Simulation summary

According to r2SCAN, SrNiIrZn (R3m) has a minimum nickel–iridium bond distance d<sub>min</sub> of 2.45 Å, a minimum iridium–zinc bond distance d<sub>min</sub> of 2.50 Å and a minimum strontium–nickel bond distance d<sub>min</sub> of 2.96 Å.

At the r2SCAN+rVV10 level, the yttrium titanium telluride Y<sub>2</sub>TiTe<sub>4</sub> (C2/m) shows a minimum titanium–tellurium bond distance d<sub>min</sub> of 2.87 Å and a minimum yttrium–tellurium bond distance d<sub>min</sub> of 3.03 Å.

According to r2SCAN, the lanthanum cerium nickel selenide LaCeNiSe<sub>4</sub> (P2<sub>1</sub>/m) has a minimum nickel–selenium bond distance d<sub>min</sub> of 2.31 Å, a minimum cerium–selenium bond distance d<sub>min</sub> of 2.97 Å and a minimum lanthanum–selenium bond distance d<sub>min</sub> of 3.00 Å.

According to r2SCAN, Ca<sub>3</sub>Ni<sub>2</sub>In<sub>2</sub> intermetallic (Pbcm) has a minimum nickel–indium bond distance d<sub>min</sub> of 2.60 Å, a minimum calcium–nickel bond distance d<sub>min</sub> of 2.87 Å and a minimum calcium–indium bond distance d<sub>min</sub> of 3.09 Å.

According to r2SCAN, the lithium mercury plutonium oxide LiHgPuO<sub>5</sub> (C2/c) has a minimum plutonium–oxygen bond distance d<sub>min</sub> of 1.81 Å, a minimum lithium–oxygen bond distance d<sub>min</sub> of 1.96 Å and a minimum mercury–oxygen bond distance d<sub>min</sub> of 2.00 Å.

At the r2SCAN level, high-pressure spodumene (AlLiSi<sub>2</sub>O<sub>6</sub>) shows a minimum silicon–oxygen bond distance d<sub>min</sub> of 1.59 Å, a minimum aluminum–oxygen bond distance d<sub>min</sub> of 1.82 Å and a minimum lithium–oxygen bond distance d<sub>min</sub> of 2.06 Å.

According to r2SCAN, WCoNiRu (Pmmm) has a minimum cobalt–nickel bond distance d<sub>min</sub> of 2.59 Å and a minimum tungsten–ruthenium bond distance d<sub>min</sub> of 2.59 Å.

At the r2SCAN+rVV10 level, CrNb2Se2S4 (Pm) shows a minimum chromium–selenium bond distance d<sub>min</sub> of 2.47 Å and a minimum niobium–sulfur bond distance d<sub>min</sub> of 2.47 Å.

At the r2SCAN level, ZnAlSn intermetallic (P4/nmm) shows a minimum zinc–aluminum bond distance d<sub>min</sub> of 2.67 Å and a minimum zinc–tin bond distance d<sub>min</sub> of 2.78 Å.

According to r2SCAN, LiBe2AlS4 (I-42m) has a minimum beryllium–sulfur bond distance d<sub>min</sub> of 2.15 Å, a minimum aluminum–sulfur bond distance d<sub>min</sub> of 2.25 Å and a minimum lithium–sulfur bond distance d<sub>min</sub> of 2.32 Å.

At the r2SCAN level, HfMnAs (P21/m) shows a minimum manganese–arsenic bond distance d<sub>min</sub> of 2.48 Å and a minimum hafnium–arsenic bond distance d<sub>min</sub> of 2.73 Å.

According to r2SCAN, Zr<sub>3</sub>Cu<sub>3</sub>Al<sub>2</sub> intermetallic (P6<sub>3</sub>/mcm) has a distance between nearest aluminum atoms of 2.60 Å and a minimum zirconium–copper bond distance d<sub>min</sub> of 2.63 Å.

According to r2SCAN+rVV10, HgC<sub>2</sub>NH<sub>2</sub>I<sub>2</sub> (P-1) has a minimum carbon–hydrogen bond distance d<sub>min</sub> of 1.08 Å, a minimum carbon–nitrogen bond distance d<sub>min</sub> of 1.33 Å, a minimum mercury–nitrogen bond distance d<sub>min</sub> of 2.53 Å and a minimum mercury–iodine bond distance d<sub>min</sub> of 2.64 Å.

At the r2SCAN+rVV10 level, C<sub>13</sub>H<sub>13</sub>NO<sub>2</sub> (P2<sub>1</sub>) shows a minimum hydrogen–nitrogen bond distance d<sub>min</sub> of 1.01 Å, a minimum carbon–hydrogen bond distance d<sub>min</sub> of 1.08 Å, a minimum carbon–oxygen bond distance d<sub>min</sub> of 1.36 Å and a minimum carbon–nitrogen bond distance d<sub>min</sub> of 1.39 Å.

At the r2SCAN+rVV10 level, NiPdNbTe3 (P21/m) shows a distance between nearest nickel atoms of 2.52 Å, a minimum nickel–tellurium bond distance d<sub>min</sub> of 2.52 Å, a minimum nickel–niobium bond distance d<sub>min</sub> of 2.64 Å and a minimum palladium–tellurium bond distance d<sub>min</sub> of 2.64 Å.

At the r2SCAN+rVV10 level, Au<sub>2</sub>Rb<sub>5</sub>OCl (Immm) shows a minimum rubidium–oxygen bond distance d<sub>min</sub> of 2.63 Å, a minimum rubidium–gold bond distance d<sub>min</sub> of 3.38 Å and a minimum rubidium–chlorine bond distance d<sub>min</sub> of 3.72 Å.

According to r2SCAN+rVV10, RhRb<sub>4</sub>SCl<sub>12</sub> (P4/mmm) has a minimum rhodium–chlorine bond distance d<sub>min</sub> of 2.32 Å, a minimum sulfur–chlorine bond distance d<sub>min</sub> of 2.32 Å and a minimum rubidium–chlorine bond distance d<sub>min</sub> of 3.43 Å.

According to r2SCAN+rVV10, AsP<sub>3</sub> (Pm) has a distance between nearest phosphorus atoms of 2.24 Å and a minimum arsenic–phosphorus bond distance d<sub>min</sub> of 2.33 Å.

At the r2SCAN level, Ag<sub>12</sub>Zn<sub>3</sub>Ga intermetallic (P4/mmm) shows a distance between nearest silver atoms of 2.85 Å, a minimum silver–zinc bond distance d<sub>min</sub> of 2.85 Å and a minimum silver–gallium bond distance d<sub>min</sub> of 2.86 Å.

At the r2SCAN level, the lanthanum aluminum selenide LaAlSe<sub>2</sub> (Pm) shows a minimum aluminum–selenium bond distance d<sub>min</sub> of 2.44 Å and a minimum lanthanum–selenium bond distance d<sub>min</sub> of 3.10 Å.

At the r2SCAN+U level, the copper zinc tantalum oxide CuZn<sub>2</sub>Ta<sub>2</sub>O<sub>8</sub> (C2/c) shows a minimum tantalum–oxygen bond distance d<sub>min</sub> of 1.85 Å, a minimum copper–oxygen bond distance d<sub>min</sub> of 1.92 Å and a minimum zinc–oxygen bond distance d<sub>min</sub> of 1.95 Å.

At the r2SCAN+U level, Egyptian blue (CaCuSi<sub>4</sub>O<sub>10</sub>) shows a minimum silicon–oxygen bond distance d<sub>min</sub> of 1.59 Å, a minimum copper–oxygen bond distance d<sub>min</sub> of 1.93 Å and a minimum calcium–oxygen bond distance d<sub>min</sub> of 2.36 Å.

According to r2SCAN, ordered La<sub>3</sub>Mg<sub>0.5</sub>Zn<sub>1.5</sub> (P2<sub>1</sub>/m) has a distance between nearest lanthanum atoms of 3.11 Å, a minimum lanthanum–zinc bond distance d<sub>min</sub> of 3.13 Å and a minimum lanthanum–magnesium bond distance d<sub>min</sub> of 3.36 Å.

At the r2SCAN+rVV10 level, the indium bismuth arsenide In<sub>2</sub>BiAs (P-4m2) shows a minimum indium–arsenic bond distance d<sub>min</sub> of 2.69 Å and a minimum indium–bismuth bond distance d<sub>min</sub> of 2.86 Å.